crystal, case, functional, remark, average distance from Se to its nearest neighbors [angstrom], Se off-centering distance [angstrom], average bond length of the replaced host atom before doping [angstrom]
2H-phase WS2 (P63/mmc) with 6.25% substitution of Se for S (dopant density 2.3×10²¹ cm⁻³), "bulk vdW solid, neutral dopant array, undoped-host lattice parameters from r2SCAN+rVV10, site point group 3m", r2SCAN+rVV10, not checked against measurements, 2.525, 0.14, 2.409
Fd-3m silicon host with selenium impurities at 3.12% occupancy of the Si site (1.5×10²¹ cm⁻³), "ordered neutral dopants, r2SCAN lattice parameters of the pristine host, site symmetry -43m", r²SCAN, not checked against measurements, 2.543, 0.00, 2.357
"WS2 (2H polytype, P63/mmc) containing 3.7×10²⁰ Se atoms per cm³ on 1% of its S lattice sites", "bulk vdW solid, neutral dopant array, undoped-host lattice parameters from r2SCAN+rVV10, site point group 3m", r2SCAN+rVV10, not checked against measurements, 2.527, 0.16, 2.409